First-principles data

Calculations on trigonal Ag7 Au1 F4 (P3m1, trigonal) with r2SCAN, with the LDA for the positron yield a positron lifetime in the perfect crystal of 137 ps.
With r2SCAN+rVV10, we obtain for hexagonal La1 Se4 Y3 (P6_3/mmc, hexagonal) an energy of formation of -2.10 eV/atom.